With HSE06 on r2SCAN geometries, we obtain for an O atom (bonded to 1 In, 1 Ga and 1 Zn; 2.72 Å from the defect) at an O vacancy (charge +2; the missing O was bonded to 2 In, 1 Ga and 1 Zn; nearest metals Zn at 2.5 Å, In at 2.5 Å, Ga at 2.7 Å, In at 2.8 Å and Zn at 3.1 Å) in amorphous InGaZnO4 (remark: such values missed their lab check; a learned potential made the glass) a quadrupole coupling C_Q of ¹⁷O of 5.16 MHz.